Relaxed structures from a DFT study of the aqueous cleavage of the Hf-O bond of Hf(OH)3-OTi(OH)3 (a cluster model of doped or mixed HfO2) by HF2⁻; 3 further explicit waters

They can include metastable forms and fragments. Learned potentials proposed many of the starting structures.

An intermediate (2 F, 13 H, 1 Hf, 10 O and 1 Ti atoms, charge -1, singlet), relaxed in B3LYP-D4 in a continuum of water:
27
pbc="F F F"
O -0.56 1.715 1.842
Ti -1.773 1.04 0.096
O -2.065 2.534 -0.571
O -3.216 0.874 1.35
O 0.199 0.779 -0.608
Hf 1.57 -0.721 -1.286
O 1.141 -1.89 0.367
O 3.133 0.173 -0.315
O -1.246 -1.147 1.221
F 1.906 0.322 -2.994
F 2.449 -2.311 -2.158
O -2.388 -0.191 -1.295
O 2.079 1.169 2.017
O -0.362 -1.431 -2.261
H -0.948 1.475 2.697
H -1.209 -0.976 -1.899
H -3.825 1.624 1.395
H 1.286 -2.844 0.415
H 3.683 0.85 -0.733
H 2.249 0.494 2.691
H 2.481 0.805 1.184
H -0.355 -1.488 0.921
H -2.855 0.224 -2.035
H 0.406 1.47 1.891
H -1.886 -1.806 0.916
H 0.635 1.645 -0.58
H -0.532 -2.385 -2.265

An intermediate (2 F, 13 H, 1 Hf, 10 O and 1 Ti atoms, charge -1, singlet), relaxed in B3LYP-D4 in a continuum of water:
27
pbc="F F F"
O -0.732 -0.382 2.36
Ti -1.866 0.453 1.12
O -1.644 2.291 0.873
O -3.419 0.484 2.094
O 0.185 0.486 -0.03
Hf 1.244 -1.538 -0.948
O 0.713 -2.23 0.861
O 3.042 -0.735 -0.23
O 0.164 1.933 -2.282
F 1.558 -0.321 -2.601
F 2.033 -3.204 -1.687
O -2.378 -0.503 -0.316
O 2.279 1.185 1.454
O -0.671 -1.823 -1.766
H -1.114 -0.63 3.216
H -2.328 2.876 1.233
H -4.192 -0.061 1.877
H 0.211 -1.692 1.511
H 3.662 -0.315 -0.844
H 0.874 0.873 0.585
H 2.698 0.45 0.918
H -0.694 1.903 -2.731
H -1.74 -1.036 -0.902
H 2.188 0.83 2.351
H 0.673 1.17 -2.64
H 0.094 1.133 -0.784
H -0.84 -1.597 -2.691

An intermediate (2 F, 13 H, 1 Hf, 10 O and 1 Ti atoms, charge -1, singlet), relaxed in B3LYP-D4 in a continuum of water:
27
pbc="F F F"
O 0.82 -0.183 -2.19
Ti 1.757 0.851 -0.878
O 3.529 1.407 -1.115
O 0.933 2.452 -1.197
O 1.181 0.455 0.748
Hf -0.144 -0.88 1.624
O -1.792 -1.902 2.216
O 1.081 -2.418 1.065
O 2.819 -1.267 -0.639
F 0.545 -0.659 3.485
F -1.381 2.679 -0.005
O -1.365 1.011 1.847
O -2.847 0.862 -1.156
O -1.081 -1.023 -0.446
H 0.307 0.329 -2.833
H 4.244 0.785 -0.911
H 0.047 2.604 -0.761
H -2.615 -2.1 1.752
H 0.791 -3.336 0.971
H 2.894 -1.757 -1.471
H 2.215 -1.808 -0.059
H -2.289 0.906 2.121
H -1.352 1.725 1.111
H -3.711 0.863 -0.718
H -2.348 1.628 -0.756
H -1.826 -0.389 -0.644
H -0.413 -0.835 -1.161

The products' complex (2 F, 13 H, 1 Hf, 10 O and 1 Ti atoms, charge -1, singlet), relaxed in B3LYP-D4 in a continuum of water:
27
pbc="F F F"
O -1.151 0.009 2.801
Ti -1.544 1.13 1.299
O -2.569 2.297 1.874
O -2.446 -0.243 0.308
O 0.481 1.696 1.385
Hf 1.289 -0.857 -1.852
O -0.239 -1.626 -0.363
O 1.846 0.57 -0.403
O -1.233 1.992 -0.644
F 2.372 -2.331 -0.97
F 0.642 -2.189 -3.237
O 2.758 -0.223 -3.102
O 0.428 -2.052 2.193
O -0.266 0.432 -2.418
H -1.642 0.106 3.629
H 3.333 0.541 -2.961
H -3.075 0.009 -0.384
H 0.055 -1.877 0.557
H 2.745 0.927 -0.401
H 0.897 1.479 2.233
H 0.074 -2.875 2.561
H -0.725 2.817 -0.673
H -1.109 -1.156 -0.241
H -0.173 -1.33 2.532
H -0.837 1.375 -1.368
H 1.068 1.243 0.644
H -0.98 0.135 -2.998

The reactants' complex (2 F, 13 H, 1 Hf, 10 O and 1 Ti atoms, charge -1, singlet), relaxed in B3LYP-D4 in a continuum of water:
27
pbc="F F F"
O 0.408 -2.755 1.63
Ti 1.257 -2.464 0.066
O 0.007 -2.637 -1.324
O 2.646 -3.666 -0.08
O 1.762 -0.775 -0.068
Hf 1.012 1.047 -0.59
O 1.461 1.098 -2.537
O -0.405 2.781 -0.869
O 2.537 2.204 -0.001
F -1.064 -0.846 2.417
F -1.999 2.706 1.021
O -0.896 -0.069 -1.175
O -2.825 0.166 0.673
O 0.057 1.184 1.429
H -0.195 -2.023 1.991
H -0.615 -3.381 -1.344
H 3.453 -3.487 -0.589
H 0.932 0.851 -3.306
H -0.829 2.845 -1.739
H 2.807 2.419 0.902
H -1.146 2.84 -0.157
H -1.662 -0.008 -0.531
H -0.725 -1.036 -1.316
H -2.664 1.129 0.828
H -2.289 -0.278 1.376
H -0.314 0.335 1.846
H -0.712 1.821 1.448
